DFT results

## cristobalite-like germanium diselenide (I-42d, no. 122), Rh on the Ge site
DD-RSH-CAM results
emission FWHM at 300 K for electron capture in charge state 0: 0.33 eV

## amorphous oxide of In and Ga in the atomic ratio 2:1, O atom (bonded to 2 In and 1 Ga at 1.83 to 2.19 Å), sample 3, generated by quenching, no defect introduced
r²SCAN results
remark: such values missed their lab check; a learned potential made the glass
NQCC C_Q for ¹⁷O: 5.31 MHz
electric field gradient asymmetry parameter: 0.38

## Si$_3$H$_8$ adsorbate on delta-Ni$_2$Si(100) indexed with b < a < c, Ni termination, precovered with Cl at 5.7 nm⁻², A = 1.05 nm²
r2SCAN+rVV10//rev-vdW-DF2 results
remark: the same calculation in rev-vdW-DF2 missed its lab check on clean surfaces; an adsorbed state may be short-lived; it may split as it lands; an adsorbate has partly split
adsorption energy relative to that on the clean surface (positive = destabilized): 2.09 eV

## V2N (P-31m), dissolved Pd, rich limits set by the pure elements or spontaneous vacancies, ignoring other compounds
RPBE on r2SCAN geometries results
remark: the same calculation in r2SCAN missed its lab check
equilibrium E$_a$ for V-vacancy-assisted diffusion from the ground-state site, V-rich: 4.70 eV
equilibrium activation energy for diffusion by the V vacancy mechanism, relative to its most stable site (N-rich limit): 3.43 eV

## short-circuited stack of SrO-terminated SrRuO$_3$(001) bottom electrode, tetragonal P4mm BaTiO$_3$ (001) film and Pt(001) top electrode, 17 cation planes thick, ending in TiO2, cubic perovskite SrRuO3 and fcc Pt strained to fit the film, abrupt single-domain model, polarized away from the top interface, reached by spontaneous reversal from the opposite polarity, planes counted from the interface that the polarization points away from
r2SCAN+rVV10 results
remark: not checked against measurements
avg. cation Bader charge, cation plane no. 7: 2.29 e
avg. cation Bader charge, cation plane no. 8: 1.56 e
avg. cation Bader charge, cation plane no. 9: 2.29 e
avg. cation Bader charge, cation plane no. 10: 1.56 e
avg. cation Bader charge, cation plane no. 11: 2.29 e
avg. cation Bader charge, cation plane no. 12: 1.56 e

## amorphous In-Ga oxide (In:Ga = 1:2), O atom (bonded to 1 In and 2 Ga; 3.34 Å from the defect) at an O vacancy holding two H (charge +2; as one H on metal and a hydroxyl; the missing O was bonded to 1 In and 2 Ga; nearest metals Ga at 1.9 Å, In at 2.2 Å, Ga at 2.5 Å, Ga at 2.8 Å and Ga at 3.6 Å)
r²SCAN results
remark: such values missed their lab check; a learned potential made the glass; the sign means little, as η is near 1
NQCC C_Q for ¹⁷O: 5.25 MHz
electric field gradient asymmetry parameter: 0.90

## indium gallium zinc oxide (ZnInGaO$_4$) (R3m, no. 160), Mn on the In site, ordered structure, charge state +1, 3 unpaired electrons, phonon-carrier scattering neglected, directionally averaged
PBEsol (partly with r2SCAN force constants) + T-matrix and Boltzmann transport results
remark: the same calculation in r2SCAN missed its lab check on dopants that give free carriers; the defect's scattering is probably a little low; leaves out scattering by the defect's spin or reorientation; the change in the bonds probably reaches beyond the atoms calculated; the real, disordered material conducts heat much less well
defect concentration at which κ$_{latt}$(300 K) is 10% below its defect-free value: 9.3e+19 cm^-3

## elementary step H$_2$O$_2$* → OOH* + H* on O-covered Rh(111) with 11.9 preadsorbed O atoms per nm², A = 1.01 nm²
RPBE//rev-vdW-DF2 results
activation energy (E$_a$) relative to the adsorbed reactant state: 1.23 eV
transition-state energy referenced to the vapour-phase reactant: 1.18 eV

## zirconium disilicide (ZrSi$_2$) (Cmcm, no. 63), Ir on the Si site, lowest-energy inequivalent site
optB86b-vdW on r2SCAN geometries results
remark: not checked against measurements
dissolution energy of Ir with elemental bulk Ir and Si as reference states: -0.12 eV

## pristine p(2×2)-reconstructed Ge(100) with buckled dimers, P atom (in Cl2P; bonded to 2 Cl, and to Ge of the surface) of reacted PCl3 (split into Cl2P (on Ge) and Cl (on Ge)), areal coverage of 0.78 per square nanometer
r2SCAN ΔSCF on r2SCAN+rVV10 geometries results
remark: its lab check passed, but had no case like this; other products may be lower; less sure, as electrons probably drifted into a level that the hole pulls down
P 2p3/2 BE (vs. E$_{vac}$ of the adsorbate-free surface, one-point calibration to experiment): 136.09 eV

## monoclinic hafnium dioxide, O vacancy next to Sc on the Hf site, charge-state-specific ground-state geometry
HSE06 results
remark: the supercell may bias an open shell's anisotropy; its two charges lie on unlike sites or axes; not checked against measurements
(0/-1) charge transition level above the VBM at -1.5% hydrostatic volume change: 4.548 eV
(0/-1) charge transition level above the VBM at +1.5% hydrostatic volume change: 4.515 eV
(0/-1) charge transition level above the VBM at -2% biaxial strain in the (001) plane: 4.662 eV
(0/-1) charge transition level above the VBM at +2% biaxial strain in the (001) plane: 4.434 eV
defect level E(0/-1) − E$_v$, uniaxially stressed along [100] to -1% strain: 4.570 eV
defect level E(0/-1) − E$_v$, uniaxially stressed along [100] to +1% strain: 4.491 eV

## zircon-type hafnium orthosilicate, F on the O site, μ$_{tot}$(q = 0) = 1 μB, μ$_{tot}$(q = -1) = 0 μB
HISS results
remark: one charge is never the lowest (negative U); such values missed their lab check
relaxation energy in charge state 0, from the equilibrium geometry of charge state -1: 2.03 eV
Huang–Rhys factor in charge state 0, starting from the geometry of charge state -1: 42
effective phonon energy ħΩ in charge state 0, along the 0/-1 configuration coordinate: 44 meV
relaxation energy in charge state -1, from the equilibrium geometry of charge state 0: 2.12 eV
Huang–Rhys factor in charge state -1, starting from the geometry of charge state 0: 35
effective phonon energy ħΩ in charge state -1, along the 0/-1 configuration coordinate: 57 meV

## gas-phase dissociative electron attachment e⁻ + S(NHMe)(NEtMe) → S(NEtMe)⁻ + NHMe
r2SCAN-D4//ωB97X-D3(BJ) results
remark: not checked against measurements
thermodynamic threshold energy at 0 K: 0.88 eV

## glassy Y$_2$O$_3$, one triplet O2 molecule, most favorable site in one cell, center to nearest glass atom 1.37 Å before insertion, shortest contact after insertion 2.54 Å for O–O
PBE0-D3(BJ) on r2SCAN+rVV10 geometries results
remark: not checked against measurements; a learned potential made the glass; bonds of the glass change; the search can miss sites where the gas takes an electron or reacts; counted from a lower form of the glass; the gas is partly an ion, which semilocal DFT favours; some of the gas's spin passes to the glass
E(host + dissolved gas) − E(host) − E(free gas): 0.83 eV

## sinoite (disilicon dinitride oxide), Ge on the Si site, μ$_{tot}$(q = 0) = 0 μB, μ$_{tot}$(q = -1) = 1 μB
r²SCAN results
remark: one charge is never the lowest (negative U); such values missed their lab check
relaxation energy in charge state 0, from the equilibrium geometry of charge state -1: 2.21 eV
Huang–Rhys factor in charge state 0, starting from the geometry of charge state -1: 59
effective phonon energy ħΩ in charge state 0, along the 0/-1 configuration coordinate: 34 meV
effective phonon energy ħΩ in charge state -1, along the 0/-1 configuration coordinate: 37 meV
PL band width W(0 K) for hole capture by the -1 state: 0.70 eV

## Li/P co-substituted wurtzite AlN with cation-site fractions of 4.17% Li and 4.17% P, no applied stress, one quasirandom Al$_{44}$Li$_2$P$_2$N$_{48}$ supercell, lowest-energy route found for polarity inversion of 48 f.u., path unconstrained
r²SCAN results
remark: not checked against measurements
polarisation switching barrier: 83.5 meV per formula unit

## pristine wurtzite ZnO(10-10), O atom (bonded to Mo) of intact adsorbed MoO2Cl2, areal coverage of 0.75 per square nanometer
r2SCAN ΔSCF on r2SCAN+rVV10 geometries results
remark: its lab check passed, but had no case like this; partly dissociated, with a bond stretched by over 18%; at best metastable, as a reacted form is lower; less sure, as electrons probably drifted into a level that the hole pulls down
O 1s BE (vs. E$_{vac}$ of the adsorbate-free surface, one-point calibration to experiment): 536.49 eV
ΔBE(O 1s) vs. the substrate peak: 1.02 eV
O 1s final-state shift vs. the substrate line: -0.14 eV

## SiO$_2$(0001) (α-quartz) with a surface hydroxyl density of 9.7 nm⁻² in the form of geminal silanols, etch step (*O)2Si(OH)2 + HCl(g) + H2O(g) → (*O)2SiCl(OH) + H2O(g) + H2O(g) (HCl replacing OH, with H2O as the proton's relay), cell area 1.44 nm²
rev-vdW-DF2//r2SCAN+rVV10 results
remark: not checked against measurements
reaction energy from the separated reactants to the separated products: 0.48 eV
reaction energy to the adsorbed products, referenced to the separated reactants, excluding desorption: -0.18 eV
ΔE$_{des}$ for both gaseous products: 0.66 eV

## slab of GaN(0001) passivated with OH on ¾ of its uppermost Ga atoms and H$_2$O on the remaining ¼, at an added HF coverage of 1.9 per nm², cell area 1.05 nm²
HSE06//r2SCAN+rVV10 results
remark: a rebuilt layer, which a real surface needn't reach; the polar slab has an unscreened field; the starting surface has a lower form
shift of the vacuum level from the unmodified surface, relative to the potential deep in the slab: 0.19 eV

## amorphous oxide of Ga and Zn in the atomic ratio 2:1, Ga atom (bonded to 4 O at 1.82 to 1.86 Å) (the highest in coupling of 4 such), sample 8, generated by quenching, no defect introduced
r²SCAN results
remark: such values missed their lab check; a learned potential made the glass
⁷¹Ga quadrupolar coupling constant C_Q: 16.9 MHz
electric field gradient asymmetry parameter: 0.28

## bilayer of H-MoSeTe (Te-Mo-Se from the bottom) on H-MoSeTe (Se-Mo-Te from the bottom) sliding from AbA BcB to AbA CaC stacking, site letters run upward through the stack, cations lowercase and anions uppercase
LDA results
remark: not checked against measurements
in-plane lattice constant held at the single-layer value: 3.355 angstrom
change in the electrostatic potential offset (upper vacuum plateau minus lower): 75.7 mV
switchable out-of-plane polarization P_2D (half the absolute change in dipole per area): 0.335 pC/m
sliding energy barrier: 19.59 meV per unit cell
interlayer slip barrier per unit interface area: 2.010 meV/Å^2
maximum lateral force per unit area during interlayer sliding: 530 MPa

## clean W(110), surface W atom (bonded to H and 10 W, and to C of the adsorbate; level with the adsorbate-free surface's top heavy atom) beside the adsorbed product of the step Me* → CH2* + H* (earlier: Me is adsorbed alone), areal coverage of 0.88 per square nanometer
PBEsol ΔSCF on r2SCAN+rVV10 geometries results
remark: its lab check passed, but had no case like this; the product may have lower forms
E$_B$(W 4f7/2) (E$_F$ = 0, calibrated to one experimental line): 31.35 eV
ΔBE(W 4f7/2) vs. the substrate peak: -0.05 eV

## amorphous In-Ga-Zn oxide (In:Ga:Zn = 1:4:1), O atom (neighbours Ga at 1.91 Å (which has 4 O), Ga at 1.94 Å (5 O), Ga at 2.04 Å (5 O), In at 2.51 Å (6 O); 2.64 Å from the defect) at an O vacancy holding one H (charge +1; as H on metal; the missing O was bonded to 2 Ga; nearest metals Ga at 1.8 Å, Ga at 2.4 Å, Zn at 2.7 Å, Ga at 2.9 Å and Zn at 3.0 Å)
LAK on r2SCAN geometries results
remark: such values missed their lab check; a learned potential made the glass
NQCC C_Q for ¹⁷O: 3.73 MHz
electric field gradient asymmetry parameter: 0.77

## clean Mo(110), band of the C-C stretch of CH bonded to two C and Co (the lower in wavenumber of 2 such; one mode per cell) at the reacting site after the step CoCp(CO)2 → Co(C5H5)(CO)* + CO*, simulation cell of 1.1 nm²
PBEsol results
remark: the product may have lower forms
average length of the bonds undergoing the stretching vibration: 1.432 angstrom